DFT results

Calculations on Ce substituting for Mg in beta-MgPd3 [Pm-3m] (11.1% Ce) with DFT-PBE (remark: doubtful: the average over energy may be far from the value at the Fermi level itself, and can even change the other way) yield a near-Fermi-level density of states (DOS, window half-width ≈ 0.4 eV) of 0.849 states/eV per atom.
Calculations on the neutral V(Al) defect (site 6 of 6) in trigonal Al₃PAs₂ [#156] (36-atom cell) with DFT (LDA) (remark: doubtful) yield a total spin magnetic moment of the cell of 0.000 μ_B and a largest single-site spin moment (m_max) of 0.000 μ_B.
Calculations on rhombohedral MgPbO₃ [#161] with DFT-HSE06 yield a calculated widest gap in the density of states around EF of 3.202 eV and a calculated energy gap between occupied and unoccupied states of 2.059 eV.
Calculations on a (112̄0) slab of alpha-LiAlO₂ (8.4 Å film) with rSCAN yield a calculated Eg (direct) of 4.126 eV.
Calculations on a (001) slab of rock-salt HfC (11.6 Å film) with WC (remark: doubtful: it includes the strain energy of another functional's geometry) yield a γ_surf of 1.95 J m-2. In the lab, HfC (phase not stated) shows a mean surface energy of 1.825 J/m² (1773 K, multiphase equilibrium).
With DFT-PBEsol, we obtain for a (0001)-oriented film of LaAl₃ (about 9 Å thick, with Au for the outermost Al) a WF of 3.61 eV.
With DFT (LDA), we obtain for a (0001)-oriented film of SiO₂ (about 7 Å thick, with Se for the outermost O) a VBM depth below vacuum of 6.59 eV.
Calculations on a (100) slab of orthorhombic Pd₄ZnAl [#31] (6.1 Å film) with DFT-PBEsol yield a WF of 4.74 eV.
With PBE+D3(BJ), we obtain for WMo2SnTe8 [Pm] a volume per atom of 25.4 A^3/atom.
Calculations on orthorhombic Mg₃AsSb [#25] with DFT-PBE yield a volume per atom of 27.0 A^3/atom.
With PBEsol+D3(BJ), we obtain for Ge2SiN4 [I-42d] a calculated widest gap in the density of states around EF of 2.631 eV and a calculated energy gap between occupied and unoccupied states of 2.631 eV.
With rev-vdW-DF2, we obtain for a freestanding sheet of PbO-type FeTe (2 layers) a magnetic moment per atom of 1.00 μB/atom.
Calculations on GeSi2N4 [I-42d] with DFT-PBE yield a calculated band-gap energy of 3.34 eV.
Calculations on a (010) slab of monoclinic ordered Mg₀.₄Cd₀.₆Se₀.₂Te₀.₈ [#8] (4.6 Å film) with DFT-PBE yield a γ_surf of 0.22 J m-2.
With DFT-PBE, we obtain for the (11-20) surface of FePtNi2 [P-6m2] (3.9 Å film) a ⟨dNN⟩ of 2.415 angstrom, an extent of the slab's atomic coordinates along the surface normal of 2.710 angstrom and a shortest interatomic contact of 2.311 angstrom.
Calculations on a (110) slab of CaF2-type NiSi₂ (17.3 Å film) with DFT-PBE yield a ⟨dNN⟩ of 2.329 angstrom, an extent of the slab's atomic coordinates along the surface normal of 15.44 angstrom and a shortest interatomic contact of 2.274 angstrom.
Calculations on tetragonal Co₂PtPdSi₂ [#115] with DFT-PBE yield a unit-cell parameter a of 3.903 angstrom and a lattice constant c of 5.459 angstrom.
With SevenNet-0 (machine-learned potential), we obtain for a (100) slab of monoclinic CoCu₄ [#12] (3.6 Å film) a γ_surf of 1.56 J m-2.
Calculations on a freestanding sheet of HfPtSe₂Te₂ with DFT-PBE (remark: doubtful: the cells may differ in a second way, such as a distortion that only some of them made, so their differences needn't come from the stated change) yield a VBM depth below vacuum of 4.47 eV.
Calculations on the Hg(Cu) defect (site 1 of 2) in famatinite-type Cu₃AsSe₄ (1 in 12) with WC yield a near-Fermi-level density of states (DOS, window half-width ≈ 0.4 eV) of 0.397 states/eV per atom.
With r2SCAN+rVV10, we obtain for the neutral V(C) defect in tetragonal CaC₂ [#139] (48-atom cell, Ca-rich) a defect formation enthalpy ΔHf of 2.94 eV.
Calculations on the (0001) surface of C40 NbSi2 [P6422] (4.4 Å film) with DFT-PBEsol yield a near-Fermi-level density of states (DOS, window half-width ≈ 0.2 eV) of 0.563 states/eV per atom.
Calculations on the (10-10) surface of wurtzite CdTe [P63mc] (8.1 Å film) with SevenNet-l3i5 (machine-learned potential) yield a γ_surf of 0.16 J m-2.
Calculations on the Sb(Te) defect in rhombohedral ordered CdSe₀.₅Te₀.₅ [#160] (under -1.2% of biaxial strain in the (0001) plane ({111} on the underlying cubic axes), 1 in 7) with DFT (LDA) (remark: doubtful: it includes the strain energy of another functional's geometry) yield a substitutional energy of 1.57 eV.
Calculations on the neutral V(W) defect (next to 2 Se, 4 Te and 2 W) in monoclinic ordered W₀.₅Mo₀.₅Se₀.₂₅Te₁.₇₅ [#6] (24-atom cell) with r2SCAN+rVV10 yield a near-Fermi-level density of states (DOS, window half-width ≈ 0.4 eV) of 0.426 states/eV per atom.
With DFT-PBEsol, we obtain for a (100) slab of monoclinic ZnSiO₃ [#12] (11.8 Å film) a γ_surf of 1.73 J m-2.
Calculations on the (11-20) surface of Al3P2As [P3m1] (3.9 Å film) with DFT-HSE06 yield a calculated band-gap energy of 2.89 eV.
Calculations on a neutral O interstitial in scheelite-type SrMoO4 [I41/a] (24-atom cell) with PBE0@PBE yield a calculated widest gap in the density of states around EF of 5.841 eV and a calculated energy gap between occupied and unoccupied states of 5.841 eV.
With DFT-PBEsol, we obtain for a (101̄1) slab of rhombohedral SnSb₂S₂Te₂ [#166] (10.6 Å film) a near-Fermi-level density of states (DOS, window half-width ≈ 0.2 eV) of 0.152 states/eV per atom.
Calculations on a (100) slab of orthorhombic TiVW₂N₂ [#44] (8.4 Å film) with PET-OMAD-S (machine-learned potential) yield a γ_surf of 1.88 J m-2.
With DFT-r2SCAN, we obtain for orthorhombic Lu₂SO₂ [#46] a direction-averaged hole mass mh (harmonic mean) of 1.725 m_0 and a frequency of the highest optical mode at Γ in the computed cell of 562.3 1/cm.
With PET-MAD-S 1.6 (machine-learned potential), we obtain for a (110) slab of tetra-auricupride (AuCu) (12.0 Å film) a γ_surf of 1.31 J m-2.